First-principles data

Formula, Symmetry, Theory, Result
LaIr2Ge2, P4/nmm, r2SCAN meta-GGA, closest Ir–Ge contact distance 2.48 Å; closest La–Ir contact distance 3.26 Å
Cu5GaP, P4/mmm, r2SCAN meta-GGA, ρ × λ (worst axis) 11.5 ×10⁻¹⁶ Ω m²
CmH2At, R-3m, r2SCAN+rVV10 shifted to the HSE06 gap, calculated absorption edge offset above E_g 0.59 eV; direct optical absorption onset E_onset at 10 μm⁻¹ 3.40 eV; α_direct at λ = 589 nm 0.00 per μm; maximum theoretical PV efficiency for a 0.5-micrometer-thick absorber (direct absorption only) 3.9 %
Zr2Pd9Ag, P4/mmm, r2SCAN meta-GGA, 4d orbital population per Zr atom (occupied states) 2.7; occupied Zr 4d band centre relative to E_F -3.09 eV; 4d orbital population per Pd atom (occupied states) 9.3; occupied Pd 4d band centre relative to E_F -2.76 eV; 4d orbital population per Ag atom (occupied states) 9.8; occupied Ag 4d band centre relative to E_F -4.13 eV